First-principles data

When the reaction F* + BuSH → SBu* + HF (BuSH = butanethiol) on a-HfO2 with 6.7 F/nm² (at a gas pressure of 10 Pa, in a 1.19 nm² simulation cell) is calculated with transition-state theory on rev-vdW-DF2//r2SCAN+rVV10 (remark: not checked against measurements; one patch of a glass that a learned potential made; other bonds change too; the slab has a lower form), the Ea,des of the gaseous product at 250 °C (Arrhenius) is 1.06 eV and the decadic logarithm of the rate constant for release of the gaseous product from the surface in s⁻¹ at 250 °C is 6.0.